Within r²SCAN, an O atom (bonded to 1 In and 2 Ga; 1.77 Å from the defect) at interstitial H (charge +1; as a hydroxyl; nearest metals Zn at 2.3 Å, Ga at 2.4 Å, In at 2.5 Å, In at 2.8 Å and Zn at 3.0 Å) in amorphous InGaZnO₄ generated with a cooling rate of 3 K/ps (remark: such values missed their lab check; a learned potential made the glass; includes a lasting rearrangement of the glass) is found to have a C_Q(¹⁷O) of 4.82 MHz and an EFG asymmetry parameter η of 0.37.

An O atom (of a hydroxyl; neighbours In at 2.14 Å (which has 6 O), In at 2.31 Å (6 O), In at 2.46 Å (6 O); H at 0.977 Å; 0.98 Å from the defect) at interstitial H (charge +1; as a hydroxyl; nearest metals In at 2.6 Å, In at 2.7 Å, In at 2.8 Å, Ga at 2.8 Å and In at 2.9 Å) in amorphous indium gallium zinc oxide with an atomic ratio of In:Ga:Zn = 3:1:2 was studied in LAK on r2SCAN geometries (remark: such values missed their lab check; a learned potential made the glass), where its C_Q(¹⁷O) equals -5.79 MHz and its EFG asymmetry parameter η equals 0.44.

An O atom (bonded to 2 Ga and 2 Zn; 2.62 Å from the defect) at an O vacancy holding one H (charge +1; as H on metal; the missing O was bonded to 2 Ga and 1 Zn; nearest metals Ga at 1.9 Å, Zn at 1.9 Å, Ga at 2.4 Å, Ga at 2.4 Å and Ga at 3.4 Å) in amorphous indium gallium zinc oxide with an atomic ratio of In:Ga:Zn = 2:1:1 was studied in r²SCAN (remark: such values missed their lab check; a learned potential made the glass; the sign means little, as η is near 1), where its C_Q(¹⁷O) equals 2.56 MHz and its EFG asymmetry parameter η equals 0.94.

An O atom (bonded to 2 In, 1 Ga and 1 Zn; 3.92 Å from the defect) at interstitial H (charge -1; as a hydroxyl; nearest metals In at 2.6 Å, In at 2.6 Å, In at 2.8 Å, Zn at 3.1 Å and In at 3.2 Å) in amorphous indium gallium zinc oxide with an atomic ratio of In:Ga:Zn = 2:2:1 was studied in r²SCAN (remark: such values missed their lab check; a learned potential made the glass; metals trap two of the electrons, and in HSE06 such forms are almost never as stable as charge +1; includes a lasting rearrangement of the glass; the sign means little, as η is near 1), where its C_Q(¹⁷O) equals 3.09 MHz and its EFG asymmetry parameter η equals 0.93.

Within LAK on r2SCAN geometries, an O atom (bonded to 3 Ga; 2.45 Å from the defect) at interstitial H (charge -1; as H on metal; nearest metals Ga at 1.6 Å, Ga at 1.7 Å, Ga at 2.5 Å, Ga at 2.6 Å and Ga at 3.2 Å) in amorphous Ga₂O₃ (remark: such values missed their lab check; a learned potential made the glass; usually not the lowest form at this charge) is found to have a C_Q(¹⁷O) of 5.27 MHz.

An O atom (bonded to 3 In at 2.11 to 2.19 Å) in amorphous In₂O₃ (quenched structure 2, no defects) was studied in r2SCAN with semicore states (remark: such values missed their lab check; a learned potential made the glass), where its C_Q(¹⁷O) equals 4.17 MHz.

An O atom (bonded to 4 Zn; 3.38 Å from the defect) at an O vacancy holding one H (charge +1; as H on metal; the missing O was bonded to 2 In and 2 Zn; nearest metals Zn at 2.0 Å, In at 2.3 Å, Zn at 2.4 Å, In at 2.5 Å and Zn at 2.9 Å) in amorphous In-Ga-Zn oxide (In:Ga:Zn = 5:1:6) was studied in r²SCAN (remark: such values missed their lab check; a learned potential made the glass), where its C_Q(¹⁷O) equals -3.43 MHz and its EFG asymmetry parameter η equals 0.57.

Within LAK on r2SCAN geometries, an O atom (bonded to 3 In and 1 Zn; 2.33 Å from the defect) at an O vacancy (charge +2; the missing O was bonded to 3 In and 1 Zn; nearest metals Zn at 1.9 Å, In at 2.3 Å, In at 2.6 Å, In at 2.7 Å and In at 3.2 Å) in amorphous oxide of In and Zn in the atomic ratio 2:1 (remark: such values missed their lab check; a learned potential made the glass) is found to have a C_Q(¹⁷O) of 2.60 MHz.

Within r²SCAN, an O atom (neighbours Zn at 1.94 Å (which has 4 O), In at 2.05 Å (5 O), In at 2.12 Å (6 O); 3.88 Å from the defect) at an O vacancy holding one H (charge -1; as H on metal; the missing O was bonded to 4 In; nearest metals In at 2.2 Å, In at 2.2 Å, In at 2.2 Å, In at 2.3 Å and In at 3.6 Å) in amorphous indium gallium zinc oxide with an atomic ratio of In:Ga:Zn = 10:1:1 (remark: such values missed their lab check; a learned potential made the glass; it may ionize in a larger cell; metals trap two of the electrons, and in HSE06 such forms are almost never as stable as charge +1; the sign means little, as η is near 1) is found to have a C_Q(¹⁷O) of -2.23 MHz and an EFG asymmetry parameter η of 0.92.

Within HSE06 on r2SCAN geometries, an O atom (bonded to 3 In and 1 Zn; 3.04 Å from the defect) at interstitial H (charge +1; as a hydroxyl; nearest metals Zn at 2.3 Å, In at 2.4 Å, Ga at 2.5 Å, Zn at 2.7 Å and In at 3.0 Å) in amorphous indium gallium zinc oxide with an atomic ratio of In:Ga:Zn = 4:2:3 (remark: such values missed their lab check; a learned potential made the glass; includes a lasting rearrangement of the glass) is found to have a C_Q(¹⁷O) of 4.39 MHz.

Within HSE06 on r2SCAN geometries, an O atom (of a hydroxyl; neighbours Ga at 1.88 Å (which has 4 O), Ga at 1.99 Å (5 O); H at 0.974 Å; 0.97 Å from the defect) at an O vacancy holding two H (charge +2; as one H on metal and a hydroxyl; the missing O was bonded to 3 Ga; nearest metals Ga at 1.8 Å, Ga at 1.9 Å, Ga at 2.2 Å, Ga at 3.4 Å and Ga at 3.7 Å) in amorphous oxide of Ga and Zn in the atomic ratio 5:1 (remark: such values missed their lab check; a learned potential made the glass) is found to have a C_Q(¹⁷O) of -6.52 MHz and an EFG asymmetry parameter η of 0.68.

Within r²SCAN, an O atom (bonded to 1 In and 2 Zn; 1.50 Å from the defect) at interstitial H (charge -1; as a hydroxyl; nearest metals Zn at 2.3 Å, Zn at 2.4 Å, In at 2.7 Å, Zn at 2.7 Å and Zn at 2.8 Å) in amorphous oxide of In and Zn in the atomic ratio 1:3 (remark: such values missed their lab check; a learned potential made the glass; it may ionize in a larger cell; metals trap two of the electrons, and in HSE06 such forms are almost never as stable as charge +1) is found to have a C_Q(¹⁷O) of 4.03 MHz and an EFG asymmetry parameter η of 0.27.

Within r2SCAN with semicore states, an O atom (bonded to 1 Ga and 2 Zn at 1.84 to 1.98 Å) in amorphous indium gallium zinc oxide with an atomic ratio of In:Ga:Zn = 5:1:3 (quenched structure 4, no defects) (remark: such values missed their lab check; a learned potential made the glass) is found to have a C_Q(¹⁷O) of 4.54 MHz.

An O atom (bonded to 1 In, 1 Ga and 1 Zn; 3.96 Å from the defect) at an O vacancy (charge 0; the missing O was bonded to 3 Ga; nearest metals Ga at 1.6 Å, Ga at 1.6 Å, Ga at 2.4 Å, Ga at 3.2 Å and Zn at 3.4 Å) in amorphous indium gallium zinc oxide with an atomic ratio of In:Ga:Zn = 1:2:1 was studied in r²SCAN (remark: such values missed their lab check; a learned potential made the glass), where its C_Q(¹⁷O) equals 5.66 MHz and its EFG asymmetry parameter η equals 0.58.

An O atom (bonded to 3 Ga and 1 Zn at 1.83 to 2.11 Å) in amorphous indium gallium zinc oxide with an atomic ratio of In:Ga:Zn = 1:3:6 (quenched structure 2, no defects) was studied in r²SCAN (remark: such values missed their lab check; a learned potential made the glass), where its C_Q(¹⁷O) equals 2.76 MHz and its EFG asymmetry parameter η equals 0.52.

Within HSE06 on r2SCAN geometries, an O atom (bonded to 2 Ga and 1 Zn; 3.35 Å from the defect) at an O vacancy (charge +2; the missing O was bonded to 1 In, 1 Ga and 1 Zn; nearest metals Zn at 2.4 Å, In at 2.9 Å, Ga at 3.2 Å, Ga at 3.3 Å and Ga at 3.4 Å) in amorphous In-Ga-Zn oxide (In:Ga:Zn = 1:3:2) (remark: such values missed their lab check; a learned potential made the glass) is found to have a C_Q(¹⁷O) of 6.75 MHz.

An O atom (bonded to 2 Ga and 1 Zn; 2.77 Å from the defect) at interstitial H (charge +1; as a hydroxyl; nearest metals Ga at 2.4 Å, Zn at 2.5 Å, Ga at 2.7 Å, Ga at 2.8 Å and Zn at 2.8 Å) in amorphous oxide of Ga and Zn in the atomic ratio 2:1 was studied in r²SCAN (remark: such values missed their lab check; a learned potential made the glass), where its C_Q(¹⁷O) equals 5.24 MHz and its EFG asymmetry parameter η equals 0.07.